DFT results

WGeSi in I4mm (+0.75% biaxial strain in the (100) plane) was studied in PET-MAD-S 1.6 (machine-learned potential), where its strain energy equals 1.929 meV per atom and its mean in-plane stress σ_∥ (positive = tensile) equals 2.951 GPa.